Calculated properties

Within r2SCAN+U, Ba2LaFe3O8 (P4/mmm) is found to have an electrons per atom (filled shells, Fe 3d) of 5.7, a band centre from the valence band top (filled shells, Fe 3d) of -6.12 eV, an electrons per atom (filled shells, O 2p) of 5.1 and a band centre from the valence band top (filled shells, O 2p) of -3.00 eV.
Within r²SCAN, Ba2InGe2 (P4/mbm) is found to have an electrons per atom (filled shells, Ba 5p) of 6.0, a band centre from the Fermi level (filled shells, Ba 5p) of -13.49 eV, an electrons per atom (filled shells, In 5s) of 1.4, a band centre from the Fermi level (filled shells, In 5s) of -4.96 eV, an electrons per atom (filled shells, In 5p) of 2.3 and a band centre from the Fermi level (filled shells, In 5p) of -1.86 eV.
TlBiCl4 (C2/c) was studied in r2SCAN+rVV10, where its electrons per atom (filled shells, Cl 3p) equals 5.4 and its band centre from the valence band top (filled shells, Cl 3p) equals -1.84 eV.
NbIrZn (P-62m) was studied in r²SCAN, where its electrons per atom (filled shells, Nb 4d) equals 4.5, its band centre from the Fermi level (filled shells, Nb 4d) equals -2.47 eV, its electrons per atom (filled shells, Ir 5d) equals 8.1, its band centre from the Fermi level (filled shells, Ir 5d) equals -3.06 eV, its electrons per atom (filled shells, Zn 3d) equals 9.9 and its band centre from the Fermi level (filled shells, Zn 3d) equals -7.24 eV.
V2OF5 (P1) was studied in r2SCAN+U, where its electrons per atom (filled shells, V 3d) equals 2.9, its band centre from the valence band top (filled shells, V 3d) equals -3.27 eV, its electrons per atom (filled shells, O 2p) equals 4.6, its band centre from the valence band top (filled shells, O 2p) equals -4.01 eV, its electrons per atom (filled shells, F 2p) equals 5.6 and its band centre from the valence band top (filled shells, F 2p) equals -5.10 eV.
Sc3NiCu2Zn3 (P-62m) was studied in r²SCAN, where its electrons per atom (filled shells, Zn 3d) equals 9.9 and its band centre from the Fermi level (filled shells, Zn 3d) equals -7.26 eV.
Within r2SCAN+rVV10, BaThSb2 (R-3m) is found to have an electrons per atom (filled shells, Ba 5p) of 6.0, a band centre from the valence band top (filled shells, Ba 5p) of -13.26 eV, an electrons per atom (filled shells, Th 6d) of 2.5, an electrons per atom (filled shells, Th 5f) of 0.5, a band centre from the valence band top (filled shells, Th 5f) of -0.91 eV and an electrons per atom (filled shells, Sb 5s) of 1.6.
Within r²SCAN, Hf2Cr4Si5 (Ibam) is found to have an electrons per atom (filled shells, Hf 5d) of 3.3, a band centre from the Fermi level (filled shells, Hf 5d) of -3.20 eV, an electrons per atom (filled shells, Cr 3d) of 5.3, a band centre from the Fermi level (filled shells, Cr 3d) of -2.28 eV, an electrons per atom (filled shells, Si 3p) of 2.9 and a band centre from the Fermi level (filled shells, Si 3p) of -4.24 eV.